First-principles data

With PBEsol+DMFT, we obtain for Mn7PdN2 (P4/mmm) a largest lasting moment of a d shell in the paramagnet of 3.335 μB and a largest instantaneous moment of a d shell of 3.542 μB.
With PBEsol+DMFT, we obtain for Ni2Cu (I41/amd) a largest lasting moment of a d shell in the paramagnet of 0.308 μB, a largest instantaneous moment of a d shell of 1.019 μB and a mass enhancement of the quasiparticles of 2.226.
Calculations on a neutral Se-on-Pt antisite (Se_Pt) (site 2 of 3) in VPt3Se8 (P2/m) (24-atom simulation cell) with PBEsol+DMFT yield a largest lasting moment of a d shell in the paramagnet of 1.730 μB and a largest instantaneous moment of a d shell of 2.342 μB.
Calculations on a neutral vacancy on the Mo sublattice (V_Mo) in MoCo3 (I4/mmm) (32-atom simulation cell) with PBEsol+DMFT yield a largest lasting moment of a d shell in the paramagnet of 0.677 μB and a largest instantaneous moment of a d shell of 1.775 μB.
With PBEsol+DMFT, we obtain for vanadium(IV) oxide(R) a largest lasting moment of a d shell in the paramagnet of 0.643 μB, a largest instantaneous moment of a d shell of 1.572 μB and a mass enhancement of the quasiparticles of 2.030.
With PBEsol+DMFT, we obtain for Co5Pd2Ni (R3m) a largest lasting moment of a d shell in the paramagnet of 1.171 μB and a largest instantaneous moment of a d shell of 1.751 μB.
Calculations on a (100) surface slab of NiHfAs2 (film thickness ~10 Å, plane indexed on the ordered lattice) with PBEsol+DMFT yield a largest lasting moment of a d shell in the paramagnet of 0.102 μB, a largest instantaneous moment of a d shell of 0.992 μB and a mass enhancement of the quasiparticles of 1.159.
Calculations on Sn substituting for Cr (Sn_Cr) in Ta2MoCrN4 (P-6m2) (1 out of 4) with PBEsol+DMFT yield a largest lasting moment of a d shell in the paramagnet of 1.069 μB and a largest instantaneous moment of a d shell of 2.198 μB.
Calculations on Co2HfSi2 (I4/mmm) with PBEsol+DMFT yield a largest lasting moment of a d shell in the paramagnet of 0.124 μB and a largest instantaneous moment of a d shell of 1.345 μB.
With PBEsol+DMFT, we obtain for the Fe2CoPtNi2 (110) surface (P4mm) (film thickness 3.6 Å) a largest lasting moment of a d shell in the paramagnet of 2.739 μB and a largest instantaneous moment of a d shell of 2.888 μB.
Calculations on ordered Co2Si0.5Ge0.5 (Pmn21) with PBEsol+DMFT yield a largest lasting moment of a d shell in the paramagnet of 0.306 μB, a largest instantaneous moment of a d shell of 1.418 μB and a mass enhancement of the quasiparticles of 1.579.
Calculations on B2 RhIn with PBEsol+DMFT yield a largest lasting moment of a d shell in the paramagnet of 0.089 μB and a largest instantaneous moment of a d shell of 1.143 μB.
With PBEsol+DMFT, we obtain for TaFeB (P-62m) a largest lasting moment of a d shell in the paramagnet of 0.367 μB, a largest instantaneous moment of a d shell of 1.738 μB and a mass enhancement of the quasiparticles of 1.424.
Calculations on HfV3Ga2N2 (P3m1) with PBEsol+DMFT yield a largest lasting moment of a d shell in the paramagnet of 0.462 μB and a largest instantaneous moment of a d shell of 1.879 μB.
With PBEsol+DMFT, we obtain for LaFe3Ge2 (P63/mmc) a largest lasting moment of a d shell in the paramagnet of 2.372 μB and a largest instantaneous moment of a d shell of 2.639 μB.
With PBEsol+DMFT, we obtain for B2 NiMn (Pm-3m) a largest lasting moment of a d shell in the paramagnet of 3.641 μB and a largest instantaneous moment of a d shell of 3.772 μB.
With PBEsol+DMFT, we obtain for the (100) surface of Mn5Co (Cmmm) (3.5 Å film) a largest lasting moment of a d shell in the paramagnet of 3.826 μB and a largest instantaneous moment of a d shell of 3.917 μB.
Calculations on MgRuAs (P4/nmm) with PBEsol+DMFT yield a largest lasting moment of a d shell in the paramagnet of 0.084 μB and a largest instantaneous moment of a d shell of 1.409 μB.
With PBEsol+DMFT, we obtain for As substituting for S (As_S) (site 4 of 8) in WMo2VS8 (P3m1) (1 out of 24) a largest lasting moment of a d shell in the paramagnet of 0.499 μB and a largest instantaneous moment of a d shell of 1.831 μB.
With PBEsol+DMFT, we obtain for Au substituting for Ni (Au_Ni) in CoNi (P-6m2) (12.5% Au substitution) a largest lasting moment of a d shell in the paramagnet of 1.026 μB and a largest instantaneous moment of a d shell of 1.677 μB.
Calculations on MoNi2Al (P4/mmm) with PBEsol+DMFT yield a largest lasting moment of a d shell in the paramagnet of 0.089 μB, a largest instantaneous moment of a d shell of 1.772 μB and a mass enhancement of the quasiparticles of 1.269.
Calculations on Ba substituting for La (Ba_La) in La2Ru3Co (R-3m) (1 out of 8) with PBEsol+DMFT yield a largest lasting moment of a d shell in the paramagnet of 0.874 μB and a largest instantaneous moment of a d shell of 1.639 μB.
Calculations on VSiGe (P3212) with PBEsol+DMFT yield a largest lasting moment of a d shell in the paramagnet of 0.246 μB, a largest instantaneous moment of a d shell of 1.864 μB and a mass enhancement of the quasiparticles of 1.254.
With PBEsol+DMFT, we obtain for LiAgCu4Ga2S8 (Amm2) a largest lasting moment of a d shell in the paramagnet of 0.034 μB, a largest instantaneous moment of a d shell of 0.485 μB and a mass enhancement of the quasiparticles of 1.024.